Calculated properties

[transition-state theory on optB88-vdW//r2SCAN+rVV10] clean (111) surface of copper, reaction [C6H8]H* + RuO4 → [C6H8]ORuO2(OH)* at a full inhibitor layer of 1-hexyne (bound by BuCCH → C6H9* + ½ H2; 6.1 per nm²), 1.48 nm² cell, gas at 10 Pa (remark: not checked against measurements; an unconfirmed saddle; each molecule is taken to wait as the bound ion; the adsorbed precursor is ionized, so this holds only at about one per cell; with estimated vibrations): log10 of the rate constant of the reaction from the adsorbed state in s⁻¹ (250 °C) = -0.1
[transition-state theory on optB88-vdW//r2SCAN+rVV10] pristine (100) surface of TiN, reaction [C2H6N]* + Ru(cymene)(chd) → [C2H6N]Ru(cymene)* + chd (Ru(cymene)(chd) = (1,3-cyclohexadiene)(p-cymene)ruthenium) at a full inhibitor layer of bis(dimethylamino)dimethylsilane (bound by SiMe2(NMe2)2 → SiC4H12N* + C2H6N*; 1.1 per nm²), less one molecule per cell,, 1.78 nm² cell, gas at 10 Pa (remark: not checked against measurements; from a constrained structure, not a true saddle; its electronic state is in doubt; with estimated vibrations): log10 of the rate constant of the reaction from the adsorbed state in s⁻¹ (250 °C) = -24.8
[transition-state theory on r2SCAN+rVV10] clean (0001) surface of ruthenium, reaction [C5H14NSi]* + RuCpEt(CO)2 → Et* + [C5H14NSi]Ru(C5H5)(CO)2* (RuCpEt(CO)2 = dicarbonyl(cyclopentadienyl)(ethyl)ruthenium) at a full inhibitor layer of (dimethylamino)trimethylsilane (bound by SiMe3(NMe2) → SiC5H14N* + ½ H2; 1.9 per nm²), 1.57 nm² cell, gas at 10 Pa (remark: not checked against measurements; from a constrained structure, not a true saddle; with estimated vibrations): log10 of the rate constant of the reaction from the adsorbed state in s⁻¹ (250 °C) = -20.8
[transition-state theory on optB88-vdW//r2SCAN+rVV10] clean (110) surface of tungsten, reaction Mo(NtBu)2(NMe2)2 → Mo(NtBu)(NMe2)2* + NtBu* (Mo(NtBu)2(NMe2)2 = bis(tert-butylimido)bis(dimethylamido)molybdenum) at a full inhibitor layer of butanethiol (bound by BuSH → C4H9S* + ½ H2; 6.1 per nm²), less one molecule per cell,, 1.48 nm² cell, gas at 10 Pa (remark: not checked against measurements; a surface atom is drawn up, over an unknown barrier; from a constrained structure, not a true saddle; its electronic state is in doubt; the reference layer relaxed to a lower form; with estimated vibrations): log10 of the rate constant of the reaction from the adsorbed state in s⁻¹ (250 °C) = -63.2